Compound  Symmetry  System  Functional  Remark  Result
calcium difluoride (CaF₂)  Fm3̄m  F-F pair (Fᵢ–Fᵢ), minimum-energy configuration at every charge state  r²SCAN  the spin is unsure; the supercell may bias an open shell's anisotropy; not checked against measurements  biaxial strain coefficient of the defect formation energy ((001) plane, tensile positive), lowest value over all orientations, charge state +1, Fermi energy at the valence-band edge -160 meV/%; maximum dE_f/dε over defect orientations for biaxial tensile strain in the (001) plane, q = +1, E_F at the VBM -137 meV/%; lowest slope of formation energy vs. tensile strain among defect orientations, uniaxial stress along [110], charge +1, Fermi level at the valence band maximum -50 meV/%; upper limit over orientations of the formation energy vs. tensile strain slope, uniaxial stress along [110], charge +1, Fermi energy at the valence band edge -23 meV/%
hafnium(IV) silicate (HfSiO₄)  I4₁/amd  Ni atom occupying a Hf lattice site (Ni_Hf), minimum-energy configuration at every charge state  r²SCAN  the supercell may bias an open shell's anisotropy; not checked against measurements  strain derivative of the formation energy in charge state 0 under tensile biaxial strain in the (001) plane 81 meV/%; dE_f/dε for uniaxial stress ∥ [100] (ε > 0 in tension, q = 0, min. over orientations) 3 meV/%; dE_f/dε for uniaxial stress ∥ [100] (ε > 0 in tension, q = 0, max. over orientations) 74 meV/%
ordered Hf₀.₅Zr₀.₅O₂  Pc  Ga-W pair (Ga_Hf–W_Hf), chemically ordered alloy, most stable configuration at every charge state  HSE  the supercell may bias an open shell's anisotropy; not checked against measurements  ∂E^f/∂ε_biax, (001) plane, tensile ε > 0, q = -1, E_F = VBM 53 meV/%; linear coefficient of E_f(ε) for uniaxial stress in the [100] direction, ε > 0 in tension, charge state -1, ε_F at the VBM 17 meV/%